DFT results

Formula, Symmetry, Method, Result
Cl10 Cs3 S1 U2, I4/mmm, r2SCAN+U, site moments (U) 1.54 μB; site moments (S) -0.12 μB
Cl6 Cs1 Ge1 V1, P312, r2SCAN+U+rVV10, site moments (V) 1.78 μB
Co1 La4 Sn1, C2/m, DFT-r2SCAN, site moments (Co) 0.03 μB
KBeTiS3, Cmcm, DFT-r2SCAN, site moments (Ti) 0.80 μB
Cl7 Cs4 Pu1, C2/m, r2SCAN+rVV10, site moments (Pu) 4.68 μB
Cd2MnNpO6, R-3, r2SCAN+U, site moments (Mn) 4.10 μB; site moments (Np) 1.33 μB; site moments (O) -0.04 μB
Cr1 Ni12 Sb3, P4/mmm, DFT-r2SCAN, site moments (Cr) 2.65 μB
F6 K1 Pd1, R-3m, DFT-r2SCAN, site moments (Pd) 0.35 μB; site moments (F) 0.09 μB
Se6 Ti1 Tl3 U2, C2/m, r2SCAN+rVV10, site moments (U) 2.46 μB; site moments (Ti) 1.22 μB
Mn1 U6, I4/mcm, DFT-r2SCAN, site moments (Mn) -1.67 μB
C2 Ca1 Ni1 O6, R-3, r2SCAN+U, site moments (Ni) 1.73 μB
Co1 Ir1 Ni2 Rh1, P2_1/m, DFT-r2SCAN, site moments (Co) 2.13 μB; site moments (Rh) 0.60 μB; site moments (Ir) 0.54 μB